compound & system & method & remark & activation energy E$_a$ with respect to the adsorbed reactant state [eV] \\
\hline
single-silanol-terminated (101) surface of α-cristobalite SiO$_2$ with a hydroxyl density of 4.9 nm⁻² & etch step (*O)3Si(CF3) + HCl(g) → (*O)3SiCl + CHF3(g) (HCl replacing CF3), 1.63 nm² surface cell & RPBE//r2SCAN+rVV10 & r2SCAN+rVV10 missed its lab check on barriers & 2.81 \\